compound & system & theory & remark & distance from the attacked Zn to the leaving O [Å] & distance from the attacked Zn to the molecule's Cl [Å] & distance from the molecule's Cl to the transferred H [Å] & distance from the leaving O to the transferred H [Å] \\
\hline
amorphous Zn$_2$SiO$_4$ network & reaction Zn-O + HCl → Zn-Cl + H-O of one molecule with one Zn-O bond, at one 1.87 Å bond picked as typical, with the attacked Zn bonded to 4 O, and the leaving O to 1 Si and 2 Zn at angles of 111° and 127° to the bond, in the product & r2SCAN+rVV10 & a learned potential made the glass; other bonds change too; the molecule falls apart with no barrier; the attacked bond doesn't fully break & 2.04 & 2.61 & 3.55 & 1.10 \\